DFT results

O3-NaCoO2 (R-3m) was studied in PET-OMAD-S (machine-learned potential), where its elastic constant C44 equals 73.76 GPa, its Poisson's ratio (Hill average) equals 0.265, its longitudinal speed of sound in a polycrystal equals 7.216 km/s, its transverse speed of sound in a polycrystal equals 4.082 km/s and its elastic Debye temperature equals 642.7 K. VNbCN (P3m1) was studied in SevenNet-l3i5 (machine-learned potential), where its elastic constant C44 equals 91.91 GPa, its Poisson's ratio (Hill average) equals 0.357, its longitudinal speed of sound in a polycrystal equals 8.145 km/s, its transverse speed of sound in a polycrystal equals 3.840 km/s and its elastic Debye temperature equals 593.7 K.